Simulation summary

Calculations on dangling bond on a silicon atom with two Si and one O nearest neighbors, in the vicinity of the Al2O3/Si(001) interface (0.6 Å into the Si from interface 2, the lower (001) face of Si against Al2O3, total charge 0, reaction: Si• + HF → Si-F + H) with HSE06 (remark: one path at one site in one model; the released atom ends up bonded, not free; an end point may not be fully relaxed; the path dips below its start; not checked against measurements) yield a reaction energy (final less initial state) of -0.70 eV.

With HSE06, we obtain for Al_Si near the interface of SiO2 with the polar (0001) and (000-1) faces of 4H-SiC (1.3 Å into the amorphous SiO2 from interface 2, the C face, (000-1), of 4H-SiC against SiO2, at a site bonded to 1 C + 3 O) (remark: one site in one model; this method missed its lab check) a transition level above valence band of amorphous SiO2 (0/-1) of 2.65 eV and a transition level below conduction band of amorphous SiO2 (0/-1) of 4.82 eV.

With HSE06, we obtain for a Mo dopant on an Al site in alpha-aluminum oxide (charge +2, spin 1/2, about C1 symmetry, nucleus: Al with 6 O at 1.83 to 2.00 Å, 3.58 Å from the atom with the most spin) (remark: the isotropic part lacks core polarization) an isotropic ²⁷Al hyperfine coupling a of 11.9 MHz and an axial ²⁷Al hyperfine coupling b (A∥ = a + 2b) of 1.46 MHz.

With PBEsol, we obtain for the band of the symmetric Si-H stretch of SiH3 bonded to Si (2 modes per cell) at the reacting site after the step Si2H6(g) → SiH3* + SiH3* (at two neighbouring top atoms (bare Si and bare Si)) on otherwise H-covered Si(111) (1.2 nm² cell) (remark: not checked against measurements; the product may have lower forms) an infrared intensity (per cell, field normal to the surface) of 30 km/mol.

With rev-vdW-DF2, we obtain for H diffusing outward at the Ni(100) surface in the ferromagnetic state (1.8 H atoms/nm², from its most stable site 2.15 to 4.3 Å deep to that up to 2.15 Å deep) (remark: this method missed its lab check) an overall barrier (without zero-point energy) of 0.45 eV, a zero-point correction to the barrier of 0.05 eV and a rate prefactor (300 °C) of 8.1e+12 s⁻¹.

Calculations on a free-standing (001) film of 6 cation layers cut from antipolar orthorhombic (Pbca) ZrO2 (indexed on a 10.1 × 5.3 × 5.1 Å cell, bare, doped with 2 Gd for Zr and 1 O vacancy per 53 Å² cell, dopants in the second cation layer) with LDA on r2SCAN+rVV10 geometries (remark: the same calculation in r2SCAN+rVV10 missed its lab check; the doped film is only metastable with the dopants in the middle; includes a rearrangement of a face with the dopants in the middle) yield a segregation energy from the film's middle (negative if favorable) of -0.702 eV per Gd.

With r2SCAN+rVV10, we obtain for a freestanding Hf0.5Zr0.5O2 membrane with (100) faces and 6 cation layers, derived from the polar oIII polymorph (Pca2_1) (polar axis c, Hf and Zr in alternate planes, 1×2 cell, bare, doped with 1 La for Hf and 1 F for O per 51 Å² cell, dopants in the middle layers) (remark: not checked against measurements) a solution energy (taking up hexagonal La2O3 and HF and giving off monoclinic HfO2 and H2O) of -0.250 eV per La.

With PBEsol, we obtain for layered hexagonal (held flat) AlN with Mg on 16.7% of the cation sites and Si on 16.7% of the cation sites (clamped to the wurtzite phase's (0001) plane at 0% biaxial strain, one quasi-random Al32Mg8Si8N48 cell) (remark: not checked against measurements) an energy relative to the wurtzite film of 395.4 meV per formula unit.